Within HISS, an isolated sheet of PbSnSe₂ (lead tin selenide) (remark: doubtful) is found to have a conduction band minimum below the vacuum level of 5.16 eV.
An isolated sheet of Po₂Bi₂S (two layers, parallel, Po over Po) was studied in r²SCAN+D4, where its conduction band minimum below the vacuum level equals 4.29 eV.
Within r²SCAN+D3(BJ), an isolated sheet of SrH₂S₂ (two layers, turned 180°, H over H) is found to have a conduction band minimum below the vacuum level of 1.26 eV.
A sheet of ZrSeHI was studied in DFT-r2SCAN (remark: doubtful), where its conduction band minimum below the vacuum level equals 2.57 eV.
Within HSE12, an isolated sheet of GaTeSiAs (remark: doubtful) is found to have a conduction band minimum below the vacuum level of 3.84 eV.
An isolated sheet of Sb₂SSe₂ (two layers, parallel, Se over S) was studied in optB88-vdW, where its conduction band minimum below the vacuum level equals 5.14 eV.
An isolated sheet of Te₂As₂S (two layers, parallel, Te over As) was studied in DFT (LDA), where its conduction band minimum below the vacuum level equals 4.34 eV.
Within rev-vdW-DF2, a sheet of CdBr2 (two layers, parallel, Br over Br) is found to have a conduction band minimum below the vacuum level of 4.39 eV.